Within rev-vdW-DF2, the step Ni(CH₃N(CH₃)CH₂C(CH₃)O)* → Ni* + CH₃N(CH₃)CH₂C(CH₃)O* on the Al/Ni-terminated NiAl(110) surface is found to have a length of the breaking Ni-C bond in the transition state of 2.66 Å, a magnitude of the imaginary frequency at the transition state in the rigid-slab approximation of 70 cm-1, a net Bader charge of the adsorbate at the transition state of -1.57 e and a zero-point energy correction to the forward activation energy of -0.03 eV.
Within r2SCAN meta-GGA, sulfur at the coincidence interface of rhodium (111) with silicon-terminated 3C-SiC(111) (1 solute per 0.75 nm², 4:3 surface unit cell match, twist angle 30°, SiC strain 0.7% and 0.7%) (remark: this method missed its lab check; an idealized interface, with no sites tried inside the SiC; the conductor would break within itself first; includes a transfer of charge that parted faces wouldn't have) is found to have a Rice-Wang change in cleavage work per impurity atom (negative when embrittling), impurity left on the SiC side of the cleaved interface of -2.73 eV and a segregation-induced change in W_sep per unit area (solute staying on the SiC fracture surface) of -0.58 J/m2.
cubic Cu (430) (Fm-3m, no. 225) (stepped surface with (110) terraces, unreconstructed) was studied in DFT (PBEsol) (remark: not checked against measurements), where its workfunction equals 4.46 eV. When Cu (Fm-3m) is measured, the work function is 4.59 eV.
Within RPBE on rescaled r²SCAN geometries, a free-standing 1.36 nm thick (110) film of cubic Ir (Fm-3m, no. 225) (conduction along [001] at 300 K, 10 atomic planes thick) (remark: not checked against measurements) is found to have a G_ball/W (ΔE_F = -0.2 eV) of 18.9 G₀/nm, a G_ball/W (ΔE_F = -0.1 eV) of 19.7 G₀/nm, a G_ball/W (ΔE_F = +0.1 eV) of 20.5 G₀/nm and a G_ball/W (ΔE_F = +0.2 eV) of 21.9 G₀/nm.
CH/Ti₅Si₃(0001), Si/Ti-terminated surface (1.44 nm² surface supercell) was studied in RPBE//rev-vdW-DF2 (remark: not checked against measurements; at best metastable in rev-vdW-DF2; its magnetic state may differ from rev-vdW-DF2's; the program warned about an electronic state), where its mean energy of formation per adsorbate from CH₄(g) and H₂(g) at 10.4 per nm² equals 1.78 eV.
Within LAK + Boltzmann transport with a constant relaxation time, hexagonal LiYGa₄ (P-6m2, no. 187) (r2SCAN-relaxed structure) (remark: the same calculation in r2SCAN missed its lab check on Hall coefficients for a constant mean free path; the mean Hall coefficient's sign depends on the scattering that is assumed) is found to have an initial slope dρ_H/dB of the ordinary Hall resistivity for B ∥ a at 295 K (negative if electron-like) of 14.9 ×10⁻¹⁰ m³/C, an initial slope dρ_H/dB of the ordinary Hall resistivity at 295 K for B ∥ c (negative if electron-like) of 105 ×10⁻¹⁰ m³/C and an orientationally averaged weak-field ordinary Hall coefficient at 295 K of 45.0 ×10⁻¹⁰ m³/C.
the gas-phase ion-pair formation e⁻ + C3H8 → iPr⁺ + H⁻ + e⁻ (parent molecule: propane) was studied in PBE0-D3(BJ)//ωB97X-D3(BJ) (remark: not checked against measurements), where its thermodynamic threshold energy at 0 K equals 10.75 eV.
The reaction MoOF4 → MoOF3* + F* at a full inhibitor layer of (dimethylamino)trimethylsilane (bound by SiMe3(NMe2) → SiC5H14N* + ½ H2; 2.0 per nm²), less one molecule per cell, on bare Mo(110) (1.54 nm² cell) was studied in optB88-vdW//r²SCAN+rVV10 (remark: not checked against measurements), where its reaction energy with the products still adsorbed, referenced to the separated reactants equals -4.17 eV.
Within HSE06 hybrid DFT, an O vacancy holding one H in amorphous In-Zn oxide (In:Zn = 1:1) (remark: a learned potential made the glass; not checked against measurements; leaves out levels buried in the valence band; some of its traps are shallow in r2SCAN, and may ionise in a larger cell) is found to have a site-to-site standard deviation of the filled Kohn-Sham defect level, q = -1 of 0.23 eV.
Within CCSD(T)//ωB97X-D3(BJ), dissociative electron ionisation of an isolated WSF molecule giving neutral WF, S⁺ and 2 outgoing electrons (remark: not checked against measurements) is found to have a thermodynamic threshold energy at 0 K of 15.94 eV.
the reaction 3 Al(CH3CH(CH2)CH3)3(g) + Cu(P(CH3)3)Cp(g) → CuAl2(s) + Al(CH3CH(CH2)CH3)2Cp(g) + 7 CH3C(CH2)CH3(g) + P(CH3)3(g) + 7/2 H2(g) was studied in ωB97M(2) with measured sublimation enthalpies and rev-vdW-DF2's formation energy of the solid (remark: the same calculation in ωB97M-V missed its lab check), where its ΔH_rxn(298 K) equals 4.23 eV.
Within HSE06 hybrid DFT, interstitial Ta in β-Si3N4 (P63/m) (charge +2, spin 3/2, about S6 symmetry, nucleus: Si with 4 N at 1.72 to 1.79 Å, 3.47 Å from the atom with the most spin, mean of 6 alike) is found to have a Voronoi spin population of the atom of 0.008 electrons, a site-projected net spin of s character (PAW sphere) of 0.003 electrons, a p contribution to the site's PAW-sphere spin magnetisation of 0.002 electrons and a d contribution to the site's PAW-sphere spin magnetisation of 0.001 electrons.
the first transition state in the aqueous cleavage of the Si-O bond of Si(OH)3-OSn(OH)3 (a cluster model of a silicate of Sn) by acid hydrolysis with H3O⁺ (3 further explicit waters, etchant at 1 mol/L, associative path; at this point: Si-O forms) was studied in ωB97M-V/SMD//B3LYP-D4, where its WBI(Si–O_leaving) equals 0.55, its IAO atomic charge at the Si centre equals 1.91 e, its IAO-derived partial atomic charge on the O being displaced equals -0.83 e and its Wiberg bond order of the Si–O bond being formed equals 0.22.
cyclo[CH2CH2CH2CHCHCH] adsorbed on Ru(0001) was studied in r²SCAN+rVV10//rev-vdW-DF2 (remark: the same calculation in rev-vdW-DF2 missed its lab check), where its E_f (vs. CH₄(g), H₂(g)) equals 4.12 eV.
The Ag_Si defect in alpha-quartz SiO₂ (P3₂21, no. 154) (ground-state configuration in each charge state) was studied in DD-r²SCAN (remark: not checked against measurements), where its transition level ε(-/2-) measured from the VBM equals 5.88 eV.
A vacancy on In's site in wurtzite InN (P63mc) (charge -3) was studied in HSE06 hybrid DFT (remark: a lower structure may have been missed; this charge state may not be the stable one), where its vacancy–N distance (3 nearest N atoms) equals 2.30 Å and its distance of the 4th nearest nitrogen atom from the vacant lattice site equals 2.80 Å.
Within rev-vdW-DF2//r²SCAN+rVV10, iPrNH2 adsorbed on hydroxylated α-Al2O3(0001), with 15.3 bridging OH per nm² (associative (non-dissociative) adsorption at 0.73 nm⁻²) (remark: not checked against measurements) is found to have an adsorption energy (negative if bound) of -0.61 eV.
Within PBEsol + transition-state theory with r²SCAN vibrations, the Al adatom on Al/Lu-terminated L12 Al3Lu(100) (ideal cut, lowest-energy termination) (remark: the same calculation in r2SCAN missed its lab check on pure metals' adatoms) is found to have a log10 of the surface-defect hopping diffusivity in cm²/s at 300 °C of -4.3, a log10 of the surface-layer thickness–diffusivity product for mass transport (δD, cm^3 s^-1), 100 °C, at exact stoichiometry of -26.9, a log10 of the surface-layer thickness–diffusivity product for mass transport (δD, cm^3 s^-1), 300 °C, at exact stoichiometry of -21.0 and a log10 of the surface-layer thickness–diffusivity product for mass transport (δD, cm^3 s^-1), 400 °C, at exact stoichiometry of -19.3.
GaAs (F-43m) at a substitutional Te doping level of 3.4×10²⁰ cm⁻³ (As-site dopant fraction x = 1.56%) (periodic dopants in charge state q = 0, undoped lattice parameters from r2SCAN, w/o SOC) was studied in LAK on r²SCAN geometries (remark: not checked against measurements), where its VBM energy of the doped crystal relative to the pristine VBM, after alignment at the host cores equals -0.026 eV, its valence-band-edge spectral weight after doping equals 99 %, its Te character at the top of the valence band equals 1.2 %, its change in CBM energy due to doping, with the host atom cores as reference equals -0.018 eV, its unfolded spectral weight of the conduction band minimum equals 99 % and its Te share of the CB edge equals 0.4 %.
Within CCSD(T)//ωB97X-D3(BJ), I⁻ production by DEA to gas-phase RuI₂ with RuI as the neutral fragment (remark: not checked against measurements) is found to have a thermodynamic threshold energy at 0 K of -0.20 eV.
O on C's site next to O on C's site in 4H-SiC (P63mc) (4H polytype, charge -1, spin 1/2, on the hexagonal site of C and the hexagonal site of C, about C1 symmetry, nucleus: Si with 1 O at 1.67 Å, 2 C at 1.87 to 1.88 Å and 1 Si at 2.35 Å, 2.92 Å from the atom with the most spin) was studied in HSE06 hybrid DFT, where its Voronoi spin population of the atom equals 0.054 electrons, its site-projected net spin of s character (PAW sphere) equals 0.004 electrons, its p contribution to the site's PAW-sphere spin magnetisation equals 0.014 electrons and its d contribution to the site's PAW-sphere spin magnetisation equals 0.004 electrons.
t-phase Hf₀.₅Zr₀.₅O₂ (P42/nmc) with 6.25% Y (cation-site basis) and 1.56% compensating O vacancies (O-site basis) (epitaxially strained to the (001) plane of the polar phase at +2% biaxial strain, in its own lowest-energy orientation, single Hf₁₅Zr₁₅Y₂O₆₃ SQS) was studied in r²SCAN+rVV10 (remark: the tetragonal cell is distorted, and is tetragonal only on average), where its mass density ρ equals 7.707 g/cm^3 and its effective polar-mode frequency equals 343 cm-1.
Within RPBE, Zn migration by the vacancy mechanism in alpha-Ti (P63/mmc) (path: the lowest for long-range travel within one plane, on Ti's site, paired with a vacancy of Ti) (remark: a rival form or path lies close; the same calculation in PBEsol missed its lab check) is found to have a ΔP_min, lowest principal value of the transition-state elastic dipole tensor less the orientational average of the ground-state one (P > 0 for expansion) of -2.4 eV, a middle principal value of the elastic dipole difference between the transition state and the orientational average of the ground state, positive for expansion of -1.0 eV and a largest principal value of the saddle-point elastic dipole tensor relative to the orientationally averaged ground-state dipole tensor (positive for lattice expansion) of 7.8 eV.
the aqueous cleavage of the Si-O bond of Si(NH2)(OH)2-OSiH3 (a cluster model of silicon oxynitride) by HF (3 further explicit waters, etchant at 1 mol/L, associative path) was studied in B3LYP-D4/C-PCM (remark: this method missed its lab check; probably overstates the barrier, as another protonated group would leave first), where its Gibbs energy change at 25 °C on going from the structure at the foot of the ωB97M-V barrier to the one at its top equals 80.1 kJ mol⁻¹.
Within rev-vdW-DF2, an ordered monolayer of the thiol C18H38S (R-SH → RS* + ½ H2, R = octadecyl) on bare Ag(111) (3.97 molecules per nm², 2 per cell) (remark: this kind of calculation missed its lab check; without the metal adatoms that real thiolates bind; such changes were mostly too negative) is found to have a ΔΦ of -0.77 eV.
Within ωB97M-V//ωB97X-D3(BJ), the gas-phase dissociation ZnEt(OMe)⁺ → ZnEt⁺ + OCH3 (remark: not checked against measurements) is found to have a dissociation energy at 0 K of 1.63 eV.
Within harmonic free energies on optB88-vdW//rev-vdW-DF2, a layer of atomically adsorbed I on the (010) facet of ScSi terminated by scandium and silicon (indexed with c < a < b) (1.16 nm² surface supercell) (remark: not checked against measurements; rough, and ignores reactions) is found to have an equilibrium surface coverage at 200 °C under 10 Pa of I2 of 6.9 per nm², an equilibrium surface coverage at 300 °C under 10 Pa of I2 of 6.9 per nm² and an equilibrium surface coverage at 400 °C under 10 Pa of I2 of 6.9 per nm².
Within binary-encounter-Bethe (BEB) theory on Hartree-Fock orbitals with an ωB97M-V threshold, gaseous In(OMe) (name: methoxoindium) (remark: not checked against measurements) is found to have a maximum total electron-impact ionization cross section of 8.80 Å² and an electron energy at the ionization cross section maximum of 79 eV.
Within PBEsol on rescaled r²SCAN geometries, a free-standing 3 nm thick (010) film of orthorhombic NiSi (Pnma, no. 62) (18 ML thick) (remark: not checked against measurements) is found to have an excess energy with respect to bulk at 0 K of 0.105 eV per atom and a surface excess energy based on nominal area at 0 K of 2.14 J/m2.
Within DFT (PBEsol), polar orthorhombic (Pca21) Hf0.5Zr0.5O2 with Si on 9.38% of the cation sites (stress-free, one quasi-random Zr15Hf14Si3O64 cell, single domain, axis 1 the long one and 3 along the polarization as counted from fluorite) (remark: not checked against measurements; functionals disagree widely) is found to have an e33 of -2.70 C/m2.
Within PBE0-D3(BJ)//ωB97X-D3(BJ), the gas-phase dissociative electron attachment e⁻ + GaCl(NH2) → GaCl⁻ + NH2 (remark: not checked against measurements) is found to have a thermodynamic threshold energy at 0 K of 1.09 eV.
gaseous MgS (name: magnesium monosulfide) was studied in ωB97M-V//ωB97X-D3(BJ), where its proportion of S 3p character in the vertically ionised molecular orbital equals 96 %, its share of the vertical-ionization hole orbital not accounted for by the isolated atoms' occupied shells equals 4 % and its RMS radius of the orbital vacated by vertical ionization equals 1.4 Å.